Calculated properties

Calculations on the etch step (*Si)(*SiH)2Si(OH) + H2O2(g) → (*SiH)2Si(OH)2 + *Si(OH) (H2O2 breaking the Si-Si back bond) on Si(110) with a single hydrogen atom chemisorbed on each first-layer silicon atom (1.25 nm² cell) with r²SCAN+rVV10 yield a zero-point energy correction to the reaction energy relative to the separated reactants of 0.05 eV.